First-principles data

r²SCAN predicts that the chlorine–hydrogen complex (Cl<sub>Se</sub>–H<sub>i</sub>) in zinc-blende ZnSe (F-43m) (q = 0) (remark: such values missed their lab check, which had only other elements) has an initial-state Zn 2p core-level shift (CLS) in binding energy vs. pristine bulk, mean over 2 atoms 2.0 Å from the defect centre of -0.12 eV, an initial-state Zn 2p core-level shift (CLS) in binding energy vs. pristine bulk, mean over 2 atoms 3.1 Å from the defect centre of 0.09 eV, an initial-state Se 3d core-level shift (CLS) in binding energy vs. pristine bulk, mean over 4 atoms 3.7 Å from the defect centre of -0.08 eV, an initial-state Se 3d core-level shift (CLS) in binding energy vs. pristine bulk, mean over 2 atoms 4.0 Å from the defect centre of 0.10 eV, an initial-state Zn 2p core-level shift (CLS) in binding energy vs. pristine bulk, mean over 2 atoms 4.2 Å from the defect centre of -0.07 eV and an initial-state Se 3d core-level shift (CLS) in binding energy vs. pristine bulk, mean over 4 atoms 4.6 Å from the defect centre of 0.02 eV.